DFT results

- monoclinic ZrO2 in P21/c, Cl on O's site next to La on Zr's site, charge +1, spin 1/2, on the O site with 3 Zr at a mean 2.09 Å, about C1 symmetry, nucleus: Zr with 6 O at 2.03 to 2.32 Å and 1 Cl at 2.49 Å, 2.32 Å from the atom with the most spin: DD-PBE0 on HSE06 geometries (remark: this charge is never the stable one; the isotropic part lacks core polarization) axial ⁹¹Zr hyperfine coupling b (A∥ = a + 2b) -0.35 MHz
- ordered Hf₀.₅Zr₀.₅O₂ in Pc, Pt on the Hf site (Pt_Hf), polar orthorhombic phase, Hf and Zr in alternate (001) planes, charge -1, spin 1/2, about C1 symmetry, nucleus: Zr with 7 O at 2.03 to 2.28 Å, 3.22 Å from the atom with the most spin: r2SCAN on HSE06 geometries (remark: hardly checked against measurements for such a metal; the isotropic part lacks core polarization; in a test radical the isotropic part was over 25% off the all-electron value) axial ⁹¹Zr hyperfine coupling b (A∥ = a + 2b) 0.19 MHz